crystal & symmetry & system & method & remark & result \\
\hline
gaseous V(SH)4 & - & name: tetrakis(sulfanyl)vanadium & binary-encounter-Bethe (BEB) theory on Hartree-Fock orbitals with an ωB97M-V threshold & not checked against measurements; its ionization threshold is unsure; Hartree-Fock's electronic state may differ from DFT's & peak electron-impact TICS 18.5 Å²; electron impact energy at maximum σ_ion 66 eV \\
a single Ir adatom at a close-packed step of Cu(100) & - & - & transition-state theory on RPBE with r2SCAN+rVV10's prefactor & the same calculation in r2SCAN+rVV10 missed its lab check on barriers; the adatom is metastable, as it's lower once it enters or rearranges the surface & k_terrace per path for hopping (T = 25 °C) 6.1e-07 s⁻¹; k_terrace per path for hopping (T = 100 °C) 0.0035 s⁻¹; k_terrace per path for hopping (T = 250 °C) 66 s⁻¹; k_terrace per path for hopping (T = 400 °C) 16000 s⁻¹ \\
thermally driven ALD of RhAl by alternating exposure of the mixed aluminum/rhodium-terminated RhAl(110) surface to RhCl3 and then Al(CH3CH(CH2)CH3)3 & - & doses: 10 Pa for 2 s then 100 Pa for 10 s, with 5 s purges & a mean-field microkinetic model on r2SCAN+rVV10//rev-vdW-DF2 (worse than guessing on published processes) & this model missed its lab check; growth from the precursor alone may be false; saturation is unsure, as dense layers rebuild the surface; no growth of RhAl, with solid C favoured; that may be false, as this functional puts deposition too far uphill; may be a numerical spike; a gap in growth may be false, as a full layer can jam in the model & net GPC (Al, 100 °C) 0.00 atoms/nm²; net GPC (Rh, 100 °C) 0.00 atoms/nm² \\
coincidence interface of RuAl(110) with Si-terminated 3C-SiC(111) & - & commensurate 13:20 interface supercell, rotated 16.1°, SiC strained 0.8%/-1.3% & DFT-PBEsol & not checked against measurements; an idealized interface; its electronic or magnetic state is unsure & work of separation on the RuAl side of the interface, with the RuAl interfacial layer left behind 4.37 J m⁻² \\
SiH3Cl/α-Al2O3(0001) adsorption system, bare surface & - & molecular adsorption, coverage 0.73 nm⁻² & r2SCAN+rVV10 & partly dissociated, with a bond stretched by over 18%; at best metastable, as a reacted form is lower in r2SCAN+rVV10; a bond of the surface opens & q_ads (Bader, net) 0.00 e; change in vacuum level on adsorption 0.09 eV \\
amorphous InGaZnO4 of low density (5.53 g/cm³) & - & O atom (bonded to 2 In and 2 Zn; 2.47 Å from the defect) at an O vacancy (charge +2; the missing O was bonded to 1 In and 3 Zn; nearest metals Zn at 2.1 Å, In at 2.2 Å, Zn at 2.7 Å, Zn at 2.8 Å and Ga at 3.3 Å) & LAK on r2SCAN geometries & such values missed their lab check; a learned potential made the glass & oxygen-17 quadrupolar coupling C_Q 3.11 MHz \\
germanium-doped wurtzite AlN (6.25% of the cation sites) with 2.08% compensating cation vacancies & - & σ = 0, single SQS configuration, Al44Ge3N48 & DFT-PBEsol & - & piezoelectrically stiffened longitudinal sound velocity along the c axis 10.33 km/s \\
H_i near the Al2O3/Al0.25Ga0.75N(0001) interface & - & 1.4 Å into the amorphous Al2O3 from interface 1, the Ga face, (0001), of Al0.25Ga0.75N against Al2O3, bonded to 1 H at charge +1, bonded to 1 Al + 1 Ga at charge -1 & DFT-HSE06 & one site in one model; the defect moves or rebonds away from this site; its depth differs with its charge; this method missed its lab check & effective electron correlation energy, U_eff, of the defect in charge state 0 -0.57 eV \\
monoclinic HfO2 & P21/c & Zr migration by the interstitial mechanism, path: the lowest for long-range travel along one line, charge +4 & DFT-HSE06 & a rival form or path lies close; not checked against measurements & migration volume (positive if pressure raises the barrier) 5.5 Å³; ∂Em/∂ε_biax in the (001) plane, tensile strain positive 47 meV/%; dE_m/dε (uniaxial stress ∥ [100], tensile ε > 0) -60 meV/% \\
germanium-I & - & Nb on a lattice site & r2SCAN with HSE06 band edges & an unsure finite-size correction; spin-orbit coupling matters here, and is left out; less sure for a partly filled d or f shell; a charge may not be stable; this method missed its lab check & (0/-1) charge transition level above the VBM 0.50 eV; (0/-1) charge transition level below the CBM 0.26 eV; (-1/-2) charge transition level above the VBM 0.65 eV; (-1/-2) charge transition level below the CBM 0.11 eV \\
Pt(MeCp)Me3 adsorbed on fluorinated monoclinic ZrO2(-111), with 18.0 F per nm² & - & molecular adsorption, coverage 0.75 nm⁻² & r2SCAN+rVV10 & not checked against measurements; the surface is metastable, as it has a lower form; a bond of the surface opens & adsorbate binding energy Eb (more negative = stronger binding) -0.76 eV \\
beta-silicon carbide & - & Mn substituting for C, charge state +2, 3 unpaired electrons, off-site Mn resembling a vacancy-interstitial pair, free-carrier scattering neglected, defect concentration 1 × 10²⁰ cm⁻³ & HSE06 (partly with r2SCAN force constants) + T-matrix and Boltzmann transport & the same calculation in r2SCAN missed its lab check on dopants that give free carriers; the defect's scattering is probably a little low; leaves out scattering by the defect's spin or reorientation; may not be converged in the phonon mesh; from a small supercell, whose images affect the defect strongly & relative reduction in κph (300 K) 67 %; 300 K thermal resistivity rise due to defects 3.7 m K/kW \\